In$_x$Ga$_{1-x}$As (x = 0.9375)/GaAs$_{1-x}$Sb$_x$ (x = 0.9375) heterojunction grown on AlAs$_{0.375}$Sb$_{0.625}$(001) | HSE06+SOC | CBO (GaAs$_{0.0625}$Sb$_{0.9375}$ − In$_{0.9375}$Ga$_{0.0625}$As) 0.920 eV | VBO (In$_{0.9375}$Ga$_{0.0625}$As − GaAs$_{0.0625}$Sb$_{0.9375}$) -0.616 eV | theoretical bandgap of In$_{0.9375}$Ga$_{0.0625}$As 0.334 eV | theoretical bandgap of GaAs$_{0.0625}$Sb$_{0.9375}$ 0.638 eV
Ti(0001)/Li$_2$O(111) | r2SCAN+rVV10 with HSE06 band edges | Schottky barrier to the conduction band 3.49 eV
tetragonal In(110)/monoclinic ScNbO$_4$(110), fit 2 | r2SCAN+rVV10 | smallest cross-interface atomic separation 2.30 Å | interface dipole potential 0.340 eV
In$_{0.5625}$Al$_{0.1875}$Ga$_{0.25}$As/In$_{0.3125}$Al$_{0.6875}$As$_{0.9375}$Sb$_{0.0625}$ heterojunction grown on InP(001) | HSE06+SOC | CBO (In$_{0.3125}$Al$_{0.6875}$As$_{0.9375}$Sb$_{0.0625}$ − In$_{0.5625}$Al$_{0.1875}$Ga$_{0.25}$As) 0.569 eV | VBO (In$_{0.5625}$Al$_{0.1875}$Ga$_{0.25}$As − In$_{0.3125}$Al$_{0.6875}$As$_{0.9375}$Sb$_{0.0625}$) 0.133 eV | theoretical bandgap of In$_{0.5625}$Al$_{0.1875}$Ga$_{0.25}$As 0.882 eV | theoretical bandgap of In$_{0.3125}$Al$_{0.6875}$As$_{0.9375}$Sb$_{0.0625}$ 1.58 eV